{"compound": "LaSc3Al8", "space_group": "P3m1, #156", "system": "substitutional hafnium impurity at the scandium site (HfSc) (next to 12 Al, 1 La and 3 Sc), on 1 of 9 sublattice sites", "method": "PBEsol", "substitution energy [eV]": 0.22}
{"compound": "BaSi2", "space_group": "P6/mmm", "system": "Ni substituting for Si, 1 in 24", "method": "LDA", "remark": "doubtful: it includes the strain energy of another functional's geometry", "substitution energy [eV]": -1.07}
{"compound": "BeAg2GeSe4", "space_group": "I-4, #82", "system": "substitutional arsenic impurity at the selenium site (AsSe), on 1 of 16 sublattice sites", "method": "PBEsol", "substitution energy [eV]": 1.33}
{"compound": "MgScNi", "space_group": "P31m, #157", "system": "substitutional copper impurity at the nickel site (CuNi) (9-fold site), on 1 of 9 sublattice sites", "method": "r2SCAN+rVV10", "substitution energy [eV]": 0.23}
{"compound": "Ti4GaC2As", "space_group": "P-6m2", "system": "Nb substituting for Ti (site 2 of 2), 1 in 16", "method": "PBEsol", "substitution energy [eV]": 0.26}
{"compound": "Y5Si3", "space_group": "Fmmm, #69", "system": "substitutional germanium impurity at the silicon site (GeSi) (10-fold site), on 1 of 12 sublattice sites", "method": "HSE06", "substitution energy [eV]": -0.41}
{"compound": "InGa2Al2P5", "space_group": "I-4m2, #119", "system": "substitutional cadmium impurity at the gallium site (CdGa), on 1 of 6 sublattice sites", "method": "PET-OMAD-S (machine-learned potential)", "substitution energy [eV]": 1.23}
{"compound": "Sc3In2Te6", "space_group": "C2/m, #12", "system": "substitutional bismuth impurity at the indium site (BiIn), on 1 of 6 sublattice sites", "method": "LDA", "remark": "doubtful: it includes the strain energy of another functional's geometry", "substitution energy [eV]": 0.79}
{"compound": "Mo3Al8", "space_group": "C2/m, #12", "system": "substitutional tin impurity at the aluminum site (SnAl) (site 2 of 4), on 1 of 24 sublattice sites", "method": "SG4", "substitution energy [eV]": 1.03}
{"compound": "In2GaP2Sb", "space_group": "Imm2, #44", "system": "substitutional silicon impurity at the gallium site (SiGa), on 1 of 5 sublattice sites", "method": "HSE06", "remark": "doubtful", "substitution energy [eV]": 1.74}
{"compound": "Ta2GaC MAX phase", "system": "substitutional zirconium impurity at the tantalum site (ZrTa), on 1 of 16 sublattice sites", "method": "r2SCAN+rVV10", "substitution energy [eV]": -0.63}
{"compound": "ditungsten trinitride (W2N3)", "space_group": "P6_3/mmc, #194", "system": "substitutional arsenic impurity at the nitrogen site (AsN) (3-fold site), on 1 of 24 sublattice sites", "method": "SG4", "remark": "doubtful: it includes the strain energy of another functional's geometry", "substitution energy [eV]": -0.55}